{"compound": "Ba8P3NBr4", "space_group": "R-3m", "method": "r²SCAN+rVV10 shifted to the HSE06 gap", "theoretical onset above band gap [eV]": 0.05, "onset of direct absorption at 10 per μm [eV]": 2.59, "direct absorption at 589 nm [per μm]": 4.0, "efficiency of an ideal solar cell 0.5 μm thick by direct absorption [%]": 25.2}
{"compound": "Ba3Sb2O", "space_group": "Pbam", "method": "r²SCAN+rVV10 shifted to the HSE06 gap", "theoretical onset above band gap [eV]": 0.31, "onset of direct absorption at 10 per μm [eV]": 1.93, "direct absorption at 589 nm [per μm]": 8.2, "efficiency of an ideal solar cell 0.5 μm thick by direct absorption [%]": 24.1}
{"compound": "palladium tin sulfide (PdSnS4)", "space_group": "P2/m", "method": "r²SCAN+rVV10 shifted to the HSE06 gap", "theoretical onset above band gap [eV]": 0.66, "onset of direct absorption at 10 per μm [eV]": 1.91, "direct absorption at 589 nm [per μm]": 15, "efficiency of an ideal solar cell 0.5 μm thick by direct absorption [%]": 16.2}
{"compound": "Sb2OS2", "space_group": "P4/nmm", "method": "r²SCAN+rVV10 shifted to the HSE06 gap", "theoretical onset above band gap [eV]": 0.00, "onset of direct absorption at 10 per μm [eV]": 0.52, "direct absorption at 589 nm [per μm]": 63, "efficiency of an ideal solar cell 0.5 μm thick by direct absorption [%]": 13.0}
{"compound": "bismuth magnesium fluoride (BiMgF6)", "space_group": "P-31c", "method": "r²SCAN shifted to the HSE06 gap", "theoretical onset above band gap [eV]": 0.27, "onset of direct absorption at 10 per μm [eV]": 1.58, "direct absorption at 589 nm [per μm]": 0.00, "efficiency of an ideal solar cell 0.5 μm thick by direct absorption [%]": 9.2}
{"compound": "bismuth protactinium sulfide (BiPaS4)", "space_group": "C2/m", "method": "r²SCAN+rVV10 shifted to the HSE06 gap", "theoretical onset above band gap [eV]": 0.55, "onset of direct absorption at 10 per μm [eV]": 3.16, "direct absorption at 589 nm [per μm]": 0.00, "efficiency of an ideal solar cell 0.5 μm thick by direct absorption [%]": 5.2}
{"compound": "AgTeO4", "space_group": "Pca2_1", "method": "r²SCAN shifted to the HSE06 gap", "theoretical onset above band gap [eV]": 0.26, "onset of direct absorption at 10 per μm [eV]": 1.95, "direct absorption at 589 nm [per μm]": 35, "efficiency of an ideal solar cell 0.5 μm thick by direct absorption [%]": 20.6}
{"compound": "W3MoTe2Se6", "space_group": "P-6m2", "method": "r²SCAN+rVV10 shifted to the HSE06 gap", "theoretical onset above band gap [eV]": 0.47, "onset of direct absorption at 10 per μm [eV]": 1.82, "direct absorption at 589 nm [per μm]": 20, "efficiency of an ideal solar cell 0.5 μm thick by direct absorption [%]": 20.1}
{"compound": "PbAuF4", "space_group": "P-1", "method": "r²SCAN+rVV10 shifted to the HSE06 gap", "theoretical onset above band gap [eV]": 0.00, "onset of direct absorption at 10 per μm [eV]": 2.80, "direct absorption at 589 nm [per μm]": 0.00, "efficiency of an ideal solar cell 0.5 μm thick by direct absorption [%]": 12.2}
{"compound": "mercury cadmium telluride (HgCd2Te3)", "space_group": "Cmc2_1", "method": "r²SCAN+rVV10 shifted to the HSE06 gap", "theoretical onset above band gap [eV]": 0.05, "onset of direct absorption at 10 per μm [eV]": 2.49, "direct absorption at 589 nm [per μm]": 7.0, "efficiency of an ideal solar cell 0.5 μm thick by direct absorption [%]": 30.1}
{"compound": "cesium gold thorium selenide (CsAuThSe3)", "space_group": "Cmcm", "method": "r²SCAN+rVV10 shifted to the HSE06 gap", "theoretical onset above band gap [eV]": 0.23, "onset of direct absorption at 10 per μm [eV]": 3.16, "direct absorption at 589 nm [per μm]": 0.00, "efficiency of an ideal solar cell 0.5 μm thick by direct absorption [%]": 9.6}
{"compound": "Sr2NH", "space_group": "R-3m", "method": "r²SCAN shifted to the HSE06 gap", "theoretical onset above band gap [eV]": 0.09, "onset of direct absorption at 10 per μm [eV]": 3.16, "direct absorption at 589 nm [per μm]": 0.00, "efficiency of an ideal solar cell 0.5 μm thick by direct absorption [%]": 6.8}
{"compound": "silver gallium sulfide (Ag3GaS3)", "space_group": "P2_1/c", "method": "r²SCAN shifted to the HSE06 gap", "theoretical onset above band gap [eV]": 0.34, "onset of direct absorption at 10 per μm [eV]": 2.93, "direct absorption at 589 nm [per μm]": 3.0, "efficiency of an ideal solar cell 0.5 μm thick by direct absorption [%]": 22.3}
{"compound": "sodium palladium bromide (NaPdBr4)", "space_group": "P2_1/c", "method": "r²SCAN+rVV10 shifted to the HSE06 gap", "theoretical onset above band gap [eV]": 0.04, "onset of direct absorption at 10 per μm [eV]": 1.64, "direct absorption at 589 nm [per μm]": 6.6, "efficiency of an ideal solar cell 0.5 μm thick by direct absorption [%]": 30.6}
{"compound": "sodium plutonium oxide (Na3Pu4O12)", "space_group": "P-1", "method": "r²SCAN shifted to the HSE06 gap", "theoretical onset above band gap [eV]": 0.19, "onset of direct absorption at 10 per μm [eV]": 2.95, "direct absorption at 589 nm [per μm]": 0.00, "efficiency of an ideal solar cell 0.5 μm thick by direct absorption [%]": 14.8}
{"compound": "cesium copper ruthenium fluoride (CsCuRuF6)", "space_group": "C2/c", "method": "r²SCAN shifted to the HSE06 gap", "theoretical onset above band gap [eV]": 0.03, "onset of direct absorption at 10 per μm [eV]": 2.38, "direct absorption at 589 nm [per μm]": 0.00, "efficiency of an ideal solar cell 0.5 μm thick by direct absorption [%]": 14.5}
{"compound": "BaMoAsO6", "space_group": "P312", "method": "r²SCAN+U shifted to the HSE06 gap", "theoretical onset above band gap [eV]": 0.21, "onset of direct absorption at 10 per μm [eV]": 3.48, "direct absorption at 589 nm [per μm]": 0.00, "efficiency of an ideal solar cell 0.5 μm thick by direct absorption [%]": 10.7}
{"compound": "gallium aluminum chromium sulfide (GaAl2CrS6)", "space_group": "C2/c", "method": "r²SCAN shifted to the HSE06 gap", "theoretical onset above band gap [eV]": 0.28, "onset of direct absorption at 10 per μm [eV]": 3.01, "direct absorption at 589 nm [per μm]": 0.00, "efficiency of an ideal solar cell 0.5 μm thick by direct absorption [%]": 12.1}
{"compound": "Sr2Cu2SeSF2", "space_group": "P4mm", "method": "r²SCAN shifted to the HSE06 gap", "theoretical onset above band gap [eV]": 0.05, "onset of direct absorption at 10 per μm [eV]": 3.70, "direct absorption at 589 nm [per μm]": 0.00, "efficiency of an ideal solar cell 0.5 μm thick by direct absorption [%]": 8.1}
{"compound": "sodium zirconium iodide (Na2ZrI6)", "space_group": "R-3", "method": "r²SCAN+rVV10 shifted to the HSE06 gap", "theoretical onset above band gap [eV]": 0.09, "onset of direct absorption at 10 per μm [eV]": 2.94, "direct absorption at 589 nm [per μm]": 0.00, "efficiency of an ideal solar cell 0.5 μm thick by direct absorption [%]": 8.1}
{"compound": "TbDyAg2Te4", "space_group": "Cmm2", "method": "r²SCAN+rVV10 shifted to the HSE06 gap", "remark": "4f levels left out", "theoretical onset above band gap [eV]": 0.48, "onset of direct absorption at 10 per μm [eV]": 2.53, "direct absorption at 589 nm [per μm]": 2.9, "efficiency of an ideal solar cell 0.5 μm thick by direct absorption [%]": 19.7}
{"compound": "LuTeI", "space_group": "P3m1", "method": "r²SCAN shifted to the HSE06 gap + spin-orbit coupling", "theoretical onset above band gap [eV]": 0.82, "onset of direct absorption at 10 per μm [eV]": 3.12, "direct absorption at 589 nm [per μm]": 0.00, "efficiency of an ideal solar cell 0.5 μm thick by direct absorption [%]": 2.5}
{"compound": "C8H20I4N2O2Pb", "space_group": "C2/c", "method": "r²SCAN shifted to the HSE06 gap + spin-orbit coupling", "theoretical onset above band gap [eV]": 0.01, "onset of direct absorption at 10 per μm [eV]": 2.59, "direct absorption at 589 nm [per μm]": 0.90, "efficiency of an ideal solar cell 0.5 μm thick by direct absorption [%]": 28.7}
{"compound": "Cs3Ca2NpSe6", "space_group": "C2/m", "method": "r²SCAN+rVV10 shifted to the HSE06 gap", "theoretical onset above band gap [eV]": 0.34, "onset of direct absorption at 10 per μm [eV]": 2.13, "direct absorption at 589 nm [per μm]": 6.0, "efficiency of an ideal solar cell 0.5 μm thick by direct absorption [%]": 21.3}